We ran ωB97M-V//ωB97X-D3(BJ) on gaseous TeOBr2 (name: dibromooxotellurium) and found that its E(cation//cation) − E(cation//neutral) is -0.29 eV and its energy change on structural relaxation of the anion after vertical electron attachment is -1.72 eV.
We ran ωB97M-V//ωB97X-D3(BJ) on gaseous SrBr2 (name: strontium dibromide) and found that its E(cation//cation) − E(cation//neutral) is -1.19 eV and its energy change on structural relaxation of the anion after vertical electron attachment is -0.18 eV.
We ran ωB97M-V//ωB97X-D3(BJ) on gaseous MnBr(CO)4 (name: bromotetracarbonylmanganese) and found that its E(cation//cation) − E(cation//neutral) is -1.34 eV and its energy change on structural relaxation of the anion after vertical electron attachment is -0.28 eV.
We ran ωB97M-V//ωB97X-D3(BJ) on gaseous RuCl(CO)3 (name: tricarbonylchlororuthenium) and found that its E(cation//cation) − E(cation//neutral) is -1.13 eV and its energy change on structural relaxation of the anion after vertical electron attachment is -0.20 eV.
When gaseous Mn(CO)2 (name: dicarbonylmanganese) is calculated with ωB97M-V//ωB97X-D3(BJ), the E(cation//cation) − E(cation//neutral) is -0.45 eV.
When gaseous TaCl5(OH2) (name: aquapentachlorotantalum) is calculated with ωB97M-V//ωB97X-D3(BJ), the E(cation//cation) − E(cation//neutral) is -0.96 eV and the energy change on structural relaxation of the anion after vertical electron attachment is -0.37 eV.
When gaseous GeMeBr (name: bromo(methyl)germanium) is calculated with ωB97M-V//ωB97X-D3(BJ), the E(cation//cation) − E(cation//neutral) is -0.35 eV and the energy change on structural relaxation of the anion after vertical electron attachment is -0.18 eV.
We ran ωB97M-V//ωB97X-D3(BJ) on gaseous TiCl2(OH)2 (name: dichlorodihydroxotitanium) and found that its E(cation//cation) − E(cation//neutral) is -0.77 eV and its energy change on structural relaxation of the anion after vertical electron attachment is -0.77 eV.